When Cl6 H1 Rb1 Tc1 [P1] is calculated with r2SCAN+rVV10, the distance to the next valence band of its spin is 0.13 eV.
When C<sub>16</sub>H<sub>18</sub>ClNO<sub>3</sub> [P2<sub>1</sub>] is calculated with r2SCAN+rVV10, the electrons per atom (filled shells, N 2p) is 4.0, the band centre from the valence band top (filled shells, N 2p) is -6.97 eV, the electrons per atom (filled shells, Cl 3p) is 5.1 and the band centre from the valence band top (filled shells, Cl 3p) is -2.79 eV.
We ran r2SCAN+U on Bi1 Co1 O6 Se1 [P-31c] and found that its energy of formation is -1.09 eV/atom.
We ran r2SCAN+rVV10 on GaSb4Te7 [P-3m1] and found that its energy of formation is -0.14 eV/atom.
When Ba3 I2 S4 [C2/c] is calculated with r2SCAN+rVV10, the mean Bader basin volume (Ba) is 27.1 Å³, the mean Bader basin volume (S) is 28.9 Å³ and the mean Bader basin volume (I) is 49.9 Å³.
We ran r2SCAN on ScMg2Pd9 [P4/mmm] and found that its absorption of a small sphere in water (400 to 700 nm) is 15 μm²/μm³ and its absorption of a small sphere in water (700 to 1350 nm) is 7.0 μm²/μm³.
When Hf1 K3 Np2 S6 [C2/m] is calculated with r2SCAN+rVV10, the nearest neighbours (Hf–S) is 2.61 Å, the nearest neighbours (Np–S) is 2.81 Å and the nearest neighbours (K–S) is 3.09 Å.
When Au4 Sc1 Zn3 [P4/mmm] is calculated with r2SCAN, the width of hyperbolic range is 0.00 eV and the mean interband ε2 from 800 to 2500 nm is 37.
We ran r2SCAN+rVV10 on C10H12N2O4Zn [P2/c] and found that its bulk over shear modulus is 2.37, its longitudinal sound speed is 4.12 km/s, its transverse sound speed is 2.14 km/s, its mean sound speed is 2.40 km/s, its Debye temperature is 347 K and its minimum lattice thermal conductivity is 1.1 W/(m K).
When NaP15 [P-1] is calculated with r2SCAN+rVV10, the electron mass (at 16° from [110]) is 0.56 m_e, the electron mass (at 9° from [10−1]) is 1.4 m_e and the electron mass (at 20° from [1−11]) is 2.5 m_e.
When Sr2FeReO6 [C2/m] is calculated with r2SCAN+U, the states at the Fermi level is 0.22 per eV per atom.
When Ca2FeSbO6 [I4/m] is calculated with HSE06, the calculated least direct gap is 3.79 eV and the calculated band gap with spin-orbit coupling is 3.54 eV.
When N1 Pd1 Sr1 [P4<sub>2</sub>/mmc] is calculated with r2SCAN, the electrons per atom (filled shells, Pd 4d) is 8.9, the band centre from the Fermi level (filled shells, Pd 4d) is -3.37 eV, the electrons per atom (filled shells, N 2p) is 4.4 and the band centre from the Fermi level (filled shells, N 2p) is -3.52 eV.
We ran r2SCAN shifted to the HSE06 gap on Ba3 Ge6 N2 O12 [P-3] and found that its refractive index at long wavelengths is 1.79, its electronic permittivity is 3.21, its refractive index at 589 nm is 1.82, its birefringence at long wavelengths is 0.040, its birefringence at 589 nm is 0.042 and its Abbe number is 47.
We ran r2SCAN+rVV10 on C<sub>3</sub>H<sub>5</sub>NO<sub>3</sub> [P2<sub>1</sub>/c] and found that its elastic constant (C11) is 125 GPa, its elastic constant (C12) is 2.2 GPa, its elastic constant (C13) is 2.9 GPa, its elastic constant (C22) is 32.0 GPa, its elastic constant (C23) is 12.1 GPa and its elastic constant (C33) is 23.0 GPa.
We ran r2SCAN+rVV10 on As1 Ge2 S2 [C2/m] and found that its field gradient Vzz (As) is -7.45 ×10²¹ V/m², its field gradient's asymmetry (As) is 0.73, its quadrupole coupling size (As) is 56.0 MHz and its highest NQR line (As) is 30.4 MHz.
When Au8 Cr2 Pd1 [Immm] is calculated with r2SCAN, the net moment is 0.00 μB/atom.
When F6 K3 Na1 Rb2 [C2/m] is calculated with HSE06, the calculated band gap is 7.92 eV.
When Hf1 O8 Si2 Zr1 [I-4m2] is calculated with r2SCAN, the field gradient Vzz (Hf) is 12.2 ×10²¹ V/m², the field gradient's asymmetry (Hf) is 0.00, the quadrupole coupling size (Hf) is 993 MHz, the highest NQR line (Hf) is 213 MHz, the field gradient Vzz (Zr) is 5.60 ×10²¹ V/m² and the field gradient's asymmetry (Zr) is 0.00.
We ran r2SCAN+rVV10 on Au1 Ba2 P2 [C2/m] and found that its volume is 27.3 Å³/atom.
When Sc3 Y1 Zr2 [Cmcm] is calculated with r2SCAN, the volume is 25.6 Å³/atom.
When B2 Ir3 Yb1 [P6/mmm] is calculated with r2SCAN, the electrons per atom (filled shells, Yb 5d) is 1.9, the band centre from the Fermi level (filled shells, Yb 5d) is -4.03 eV, the electrons per atom (filled shells, Yb 4f) is 13.6, the band centre from the Fermi level (filled shells, Yb 4f) is -0.56 eV, the electrons per atom (filled shells, Ir 5d) is 7.8 and the band centre from the Fermi level (filled shells, Ir 5d) is -3.92 eV.
When C<sub>20</sub>H<sub>34</sub>N<sub>4</sub>O<sub>8</sub> [P-1] is calculated with r2SCAN+rVV10, the energy above hull is 96 meV/atom, the cohesive energy is 4.59 eV/atom and the density is 1.45 g/cm³.
When Ca2 La1 Rh1 [Cmcm] is calculated with r2SCAN, the volume is 31.9 Å³/atom.